DFT results

At the optB88-vdW level, the (110) surface of tetragonal CuMo<sub>2</sub>Ru in P4mm (6.7 Å film) shows a WF of 4.9 eV. According to BLYP, tetragonal CoTi<sub>2</sub> in I4/mmm has a calculated E<sub>gap</sub> of 0.0 eV. In the lab, CoTi2 (Fd-3m) shows a band gap of 0 eV (a metal, no gap). At the DFT-r2SCAN level, monoclinic Al<sub>3</sub>GeSc<sub>2</sub>Si in Cm shows a DOS near E<sub>F</sub> (about ±0.4 eV) of 0.290 states/eV per atom, a VRH shear modulus G of 72.09 GPa, a Hill-averaged Young's modulus of 173.7 GPa, an enthalpy of mixing ΔH<sub>mix</sub> from the C2/m end members Sc<sub>2</sub>Al<sub>3</sub>Ge<sub>2</sub> and Sc<sub>2</sub>Al<sub>3</sub>Si<sub>2</sub> of 2.965 meV/atom, a polycrystalline Poisson's ratio ν (Hill average) of 0.204 and an aggregate compressional wave velocity V<sub>P</sub> of 7.211 km s⁻¹. According to DFT-r2SCAN, a Cs-on-Ba substitution (Cs<sub>Ba</sub>) (6-fold site) in β-Ba<sub>2</sub>O<sub>4</sub>Ti (1 in 8) has a substitutional energy of 4.7 eV.